Calculations on La6CoRh2 [P21/c] with r2SCAN yield an electrons per atom (filled shells, La 5d) of 2.2, a band centre from the Fermi level (filled shells, La 5d) of -1.69 eV, an electrons per atom (filled shells, La 4f) of 0.2, a band centre from the Fermi level (filled shells, La 4f) of -1.72 eV, an electrons per atom (filled shells, Co 3d) of 7.9 and a band centre from the Fermi level (filled shells, Co 3d) of -1.78 eV. Calculations on C8H17N5O2 [No. 2] with r2SCAN+rVV10 yield an electrons per atom (filled shells, C 2p) of 2.6, a band centre from the valence band top (filled shells, C 2p) of -4.80 eV, an electrons per atom (filled shells, H 1s) of 0.6, a band centre from the valence band top (filled shells, H 1s) of -5.23 eV, an electrons per atom (filled shells, O 2p) of 4.8 and a band centre from the valence band top (filled shells, O 2p) of -3.28 eV. With r2SCAN+rVV10, we obtain for Ba2TaS4 [No. 139] an electrons per atom (filled shells, Ba 5p) of 6.0, a band centre from the Fermi level (filled shells, Ba 5p) of -13.65 eV, an electrons per atom (filled shells, Ta 5d) of 3.8, an electrons per atom (filled shells, S 3p) of 5.0 and a band centre from the Fermi level (filled shells, S 3p) of -3.66 eV. Calculations on TaRh2Ir [No. 123] with r2SCAN yield an electrons per atom (filled shells, Ta 5d) of 3.8, a band centre from the Fermi level (filled shells, Ta 5d) of -3.54 eV, an electrons per atom (filled shells, Rh 4d) of 8.2, a band centre from the Fermi level (filled shells, Rh 4d) of -3.19 eV, an electrons per atom (filled shells, Ir 5d) of 7.9 and a band centre from the Fermi level (filled shells, Ir 5d) of -3.41 eV. Calculations on VRh5Ga4 [No. 65] with r2SCAN yield an electrons per atom (filled shells, Ga 4p) of 2.1 and a band centre from the Fermi level (filled shells, Ga 4p) of -4.79 eV. With r2SCAN, we obtain for Ca2RhPt3Sn4 [No. 115] an electrons per atom (filled shells, Rh 4d) of 8.5, a band centre from the Fermi level (filled shells, Rh 4d) of -2.46 eV, an electrons per atom (filled shells, Pt 5d) of 9.1, a band centre from the Fermi level (filled shells, Pt 5d) of -3.72 eV, an electrons per atom (filled shells, Sn 5s) of 1.5 and a band centre from the Fermi level (filled shells, Sn 5s) of -8.00 eV. With r2SCAN, we obtain for TiAg4Zn5 [No. 123] an electrons per atom (filled shells, Ti 3d) of 3.2, a band centre from the Fermi level (filled shells, Ti 3d) of -1.56 eV, an electrons per atom (filled shells, Ag 4d) of 9.9, a band centre from the Fermi level (filled shells, Ag 4d) of -5.35 eV, an electrons per atom (filled shells, Zn 3d) of 10 and a band centre from the Fermi level (filled shells, Zn 3d) of -7.69 eV. Calculations on C17H10F6N2NiOS2 [P-1] with r2SCAN+rVV10 yield an electrons per atom (filled shells, N 2p) of 3.9, a band centre from the valence band top (filled shells, N 2p) of -5.25 eV, an electrons per atom (filled shells, H 1s) of 0.6, a band centre from the valence band top (filled shells, H 1s) of -6.30 eV, an electrons per atom (filled shells, Ni 3d) of 8.5 and a band centre from the valence band top (filled shells, Ni 3d) of -1.71 eV. Calculations on CeTiGe [No. 139] with r2SCAN yield an electrons per atom (filled shells, Ge 4s) of 1.4, a band centre from the Fermi level (filled shells, Ge 4s) of -8.31 eV, an electrons per atom (filled shells, Ge 4p) of 3.1 and a band centre from the Fermi level (filled shells, Ge 4p) of -2.12 eV. Calculations on Y6Si2BiSe3 [No. 12] with r2SCAN+rVV10 yield an electrons per atom (filled shells, Y 4d) of 2.0, a band centre from the Fermi level (filled shells, Y 4d) of -2.99 eV, an electrons per atom (filled shells, Si 3p) of 3.3, a band centre from the Fermi level (filled shells, Si 3p) of -1.74 eV, an electrons per atom (filled shells, Bi 6s) of 1.5 and a band centre from the Fermi level (filled shells, Bi 6s) of -11.28 eV. With r2SCAN, we obtain for K2Na2F5 [No. 12] an electrons per atom (filled shells, K 3p) of 6.0, a band centre from the valence band top (filled shells, K 3p) of -9.75 eV, an electrons per atom (filled shells, F 2p) of 5.7 and a band centre from the valence band top (filled shells, F 2p) of -0.97 eV. With r2SCAN+U, we obtain for Na2TlFeF6 [No. 146] an electrons per atom (filled shells, Tl 6s) of 1.9, a band centre from the valence band top (filled shells, Tl 6s) of -1.90 eV, an electrons per atom (filled shells, Tl 6p) of 0.4, a band centre from the valence band top (filled shells, Tl 6p) of -2.86 eV, an electrons per atom (filled shells, Fe 3d) of 5.5 and a band centre from the valence band top (filled shells, Fe 3d) of -5.68 eV. Calculations on SrNi(CO3)2 [No. 148] with r2SCAN+U yield an electrons per atom (filled shells, Ni 3d) of 8.2, a band centre from the valence band top (filled shells, Ni 3d) of -2.42 eV, an electrons per atom (filled shells, C 2p) of 1.4, a band centre from the valence band top (filled shells, C 2p) of -6.30 eV, an electrons per atom (filled shells, O 2p) of 4.9 and a band centre from the valence band top (filled shells, O 2p) of -3.41 eV. Calculations on Y2RuPt3Al4 [No. 115] with r2SCAN yield an electrons per atom (filled shells, Al 3p) of 2.2 and a band centre from the Fermi level (filled shells, Al 3p) of -3.40 eV. With r2SCAN, we obtain for Cd6Si6O17(OH)2 [No. 2] an electrons per atom (filled shells, Cd 4d) of 9.9, a band centre from the valence band top (filled shells, Cd 4d) of -6.05 eV, an electrons per atom (filled shells, H 1s) of 0.3, a band centre from the valence band top (filled shells, H 1s) of -5.35 eV, an electrons per atom (filled shells, Si 3p) of 0.9 and a band centre from the valence band top (filled shells, Si 3p) of -4.66 eV. With r2SCAN+U, we obtain for Fe3Pa(BO3)4 [P1] an electrons per atom (filled shells, B 2p) of 1.0, a band centre from the valence band top (filled shells, B 2p) of -6.44 eV, an electrons per atom (filled shells, O 2p) of 4.9 and a band centre from the valence band top (filled shells, O 2p) of -4.86 eV. Calculations on NiAl2GeO6 [No. 146] with r2SCAN+U yield an electrons per atom (filled shells, Ni 3d) of 8.2, a band centre from the valence band top (filled shells, Ni 3d) of -2.23 eV, an electrons per atom (filled shells, Al 3p) of 0.7, a band centre from the valence band top (filled shells, Al 3p) of -4.47 eV, an electrons per atom (filled shells, Ge 4s) of 0.6 and a band centre from the valence band top (filled shells, Ge 4s) of -7.97 eV. Calculations on HfAu6Zn6 [No. 191] with r2SCAN yield an electrons per atom (filled shells, Hf 5d) of 3.3, a band centre from the Fermi level (filled shells, Hf 5d) of -3.10 eV, an electrons per atom (filled shells, Au 5d) of 9.7, a band centre from the Fermi level (filled shells, Au 5d) of -5.16 eV, an electrons per atom (filled shells, Zn 3d) of 10 and a band centre from the Fermi level (filled shells, Zn 3d) of -7.99 eV. Calculations on HfV2B4 [No. 71] with r2SCAN yield an electrons per atom (filled shells, Hf 5d) of 3.1, a band centre from the Fermi level (filled shells, Hf 5d) of -4.33 eV, an electrons per atom (filled shells, V 3d) of 3.8, a band centre from the Fermi level (filled shells, V 3d) of -2.37 eV, an electrons per atom (filled shells, B 2p) of 2.6 and a band centre from the Fermi level (filled shells, B 2p) of -4.68 eV. Calculations on PrNb3O9 [P21/c] with r2SCAN yield an electrons per atom (filled shells, Pr 5d) of 1.1, a band centre from the valence band top (filled shells, Pr 5d) of -2.47 eV, an electrons per atom (filled shells, Nb 4d) of 2.5, a band centre from the valence band top (filled shells, Nb 4d) of -3.26 eV, an electrons per atom (filled shells, O 2p) of 4.8 and a band centre from the valence band top (filled shells, O 2p) of -1.89 eV. Calculations on BaPd4In2Sn [R-3m] with r2SCAN yield an electrons per atom (filled shells, Ba 5p) of 6.0, a band centre from the Fermi level (filled shells, Ba 5p) of -13.70 eV, an electrons per atom (filled shells, Pd 4d) of 9.4, a band centre from the Fermi level (filled shells, Pd 4d) of -3.10 eV, an electrons per atom (filled shells, In 5s) of 1.3 and a band centre from the Fermi level (filled shells, In 5s) of -5.71 eV. Calculations on Pd3Cu13 [Amm2] with r2SCAN yield an electrons per atom (filled shells, Pd 4d) of 9.5, a band centre from the Fermi level (filled shells, Pd 4d) of -3.08 eV, an electrons per atom (filled shells, Cu 3d) of 9.8 and a band centre from the Fermi level (filled shells, Cu 3d) of -2.73 eV. Calculations on Ag2(SO4)F [No. 5] with r2SCAN+rVV10 yield an electrons per atom (filled shells, F 2p) of 5.7 and a band centre from the Fermi level (filled shells, F 2p) of -3.13 eV. Calculations on Mg2SbO2(AsO4) [No. 63] with r2SCAN yield an electrons per atom (filled shells, As 4p) of 1.2, a band centre from the valence band top (filled shells, As 4p) of -4.96 eV, an electrons per atom (filled shells, O 2p) of 5.2 and a band centre from the valence band top (filled shells, O 2p) of -2.77 eV.